Computed values

We ran rev-vdW-DF2 on a two-dimensional (2D) nanosheet of orthorhombic germanium selenide (2 layers) and found that its average distance from each atom to its closest neighbor is 2.560 Å, its height difference Δz between the highest and lowest atoms is 8.148 Å and its mean interlayer distance is 5.517 Å.